Simulation summary

ωB97M-V//ωB97X-D3(BJ) gives the gas-phase dissociative electron attachment e⁻ + SeCl(NHMe) → Se(NHMe) + Cl⁻ (remark: not checked against measurements) a thermochemical onset at 0 K of -1.02 eV.
ωB97M-V//ωB97X-D3(BJ) predicts that the gas-phase dissociative ionization e⁻ + Cu(nacnac)(CO) → Cu(nacnac)⁺ + CO + 2 e⁻ (nacnac: N,N'-dimethyl-2,4-pentanediiminato) (remark: not checked against measurements) has a thermochemical onset at 0 K of 7.86 eV.
r²SCAN-D4//ωB97X-D3(BJ) predicts that the gas-phase dissociative electron attachment e⁻ + Zn(OMe) → Zn + OCH3⁻ (remark: not checked against measurements) has a thermochemical onset at 0 K of -0.17 eV.
CCSD(T)//ωB97X-D3(BJ) gives the gas-phase DI channel e⁻ + GeH2Br → 2e⁻ + GeHBr⁺ + H (remark: not checked against measurements) a thermochemical onset at 0 K of 11.17 eV.
B2GP-PLYP-D3(BJ)//ωB97X-D3(BJ) predicts that dissociative electron attachment to gas-phase ScH2(NH2) yielding ScH(NH2)⁻ + H (remark: not checked against measurements) has a thermochemical onset at 0 K of 2.44 eV.
B2GP-PLYP-D3(BJ)//ωB97X-D3(BJ) gives the gas-phase dissociative ionization e⁻ + SeCl(NCO) → SeCl⁺ + NCO + 2 e⁻ (remark: not checked against measurements) a thermochemical onset at 0 K of 11.82 eV.
B2GP-PLYP-D3(BJ)//ωB97X-D3(BJ) gives the gas-phase dissociative ionization e⁻ + Ta(NtBu)H → Ta(NtBu) + H⁺ + 2 e⁻ (remark: not checked against measurements; a ground state's spin is unsure; lacks the spin-orbit correction) a thermochemical onset at 0 K of 16.16 eV.
ωB97M-V//ωB97X-D3(BJ) predicts that the gas-phase dissociative ionization e⁻ + CuCp(CNMe) → Cu(CNMe)⁺ + Cp + 2 e⁻ (CNMe: methyl isocyanide) (remark: not checked against measurements) has a thermochemical onset at 0 K of 9.07 eV.
B2GP-PLYP-D3(BJ)//ωB97X-D3(BJ) gives the gas-phase dissociative ionization e⁻ + ZnMe(OAc) → ZnMe⁺ + OAc + 2 e⁻ (remark: not checked against measurements) a thermochemical onset at 0 K of 11.75 eV.
CCSD(T)//ωB97X-D3(BJ) gives dissociative electron attachment to gas-phase InBr2I yielding Br⁻ and InBrI (remark: not checked against measurements) a thermochemical onset at 0 K of -0.13 eV.
CCSD(T)//ωB97X-D3(BJ) predicts that dissociative electron attachment to gas-phase OsOF2 yielding F⁻ and OsOF (remark: not checked against measurements; some of this molecule's thresholds have a large triples correction) has a thermochemical onset at 0 K of 1.40 eV.
r²SCAN-D4//ωB97X-D3(BJ) predicts that the gas-phase dissociative ionization e⁻ + MoCl(NCMe)2 → Mo(NCMe)2⁺ + Cl + 2 e⁻ (NCMe: acetonitrile) (remark: not checked against measurements) has a thermochemical onset at 0 K of 8.42 eV.